Computed values

gas-phase reaction SiF3(O2CH) → SiF3 + O2CH
functional: PBE0-D3(BJ)
shortest Si-O distance to the leaving ligand in the reactant: 1.642 Å
longest Si-O distance to the leaving ligand in the reactant: 2.913 Å
total Wiberg-Mayer bond order to the leaving ligand: 0.75
relaxed force constant of the bond that breaks: 433 N/m
Bader charge on the leaving ligand in the reactant: -0.81 e
electronic dissociation energy to unrelaxed fragments: 528 kJ/mol

gas-phase reaction SiH3(OAc) → SiH3 + OAc
functional: PBE0-D3(BJ)
shortest Si-O distance to the leaving ligand in the reactant: 1.694 Å
longest Si-O distance to the leaving ligand in the reactant: 2.761 Å
total Wiberg-Mayer bond order to the leaving ligand: 0.74
relaxed force constant of the bond that breaks: 350 N/m
Bader charge on the leaving ligand in the reactant: -0.84 e
electronic dissociation energy to unrelaxed fragments: 479 kJ/mol

the gas-phase reaction SiCl3(acac) → SiCl3 + acac, acac: acetylacetonato
functional: PBE0-D3(BJ)
shortest Si-O distance to the leaving ligand in the reactant: 1.719 Å
longest Si-O distance to the leaving ligand in the reactant: 1.869 Å
total Wiberg-Mayer bond order to the leaving ligand: 1.02
Bader charge on the leaving ligand in the reactant: -0.81 e
electronic dissociation energy to unrelaxed fragments: 499 kJ/mol

gas-phase reaction Si(OMe)3(hfac) → Si(OMe)3 + hfac, hfac: hexafluoroacetylacetonato
functional: PBE0-D3(BJ)
shortest Si-O distance to the leaving ligand in the reactant: 1.667 Å
longest Si-O distance to the leaving ligand in the reactant: 3.250 Å
total Wiberg-Mayer bond order to the leaving ligand: 0.64
relaxed force constant of the bond that breaks: 377 N/m
Bader charge on the leaving ligand in the reactant: -0.86 e
electronic dissociation energy to unrelaxed fragments: 506 kJ/mol